{"formula": "Lu₃InN₄", "sg": "C2/m", "case": "Vac_In (q = 0), 32-atom cell", "xc": "PBEsol", "remark": "doubtful", "total magnetic moment per cell [μB]": 0.337, "maximum site-projected spin moment [μB]": 0.065}
{"formula": "ordered Cd₀.₄Zn₀.₆S₀.₈Se₀.₂", "sg": "R3m", "xc": "PET-MAD-S 1.6 (machine-learned potential)", "Voigt–Reuss–Hill shear modulus [GPa]": 23.29, "modulus of elasticity (Hill average) [GPa]": 62.33, "elastic stiffness constant C11 [GPa]": 99.34, "elastic stiffness constant C12 [GPa]": 45.98, "elastic stiffness constant C13 [GPa]": 42.10, "elastic stiffness constant C33 [GPa]": 120.9}
{"formula": "Si₅CGe₄", "sg": "Imm2", "case": "(100) slab, 7.5 Å film", "xc": "PBEsol", "E_surf [J m-2]": 1.12}
{"formula": "HfGe₂N₄", "sg": "R3m", "case": "Vac_Hf (q = 0) (4-fold site), 28-atom cell, from the pure elements", "xc": "PBEsol", "remark": "doubtful", "formation energy [eV]": 11.53}
{"formula": "ordered GaSe₀.₅S₀.₅", "sg": "P3m1", "case": "two-dimensional structure, 1 layer", "xc": "PBE+D3", "remark": "doubtful", "electron affinity [eV]": 3.96}
{"formula": "chromium silicon tritelluride", "sg": "R3̄", "case": "two-dimensional structure, 1 layer", "xc": "r²SCAN+D3(BJ)", "mean nearest-neighbor separation [angstrom]": 2.521, "thickness t measured between outermost atomic centres [angstrom]": 3.469, "a-axis length [angstrom]": 6.786}
{"formula": "SbVC₂", "sg": "R3m", "case": "two-dimensional structure, 1 layer", "xc": "LDA", "remark": "doubtful", "electron affinity [eV]": 5.59}
{"formula": "GeSi₄C", "sg": "Cm", "xc": "PBE", "smallest interatomic separation [angstrom]": 1.913}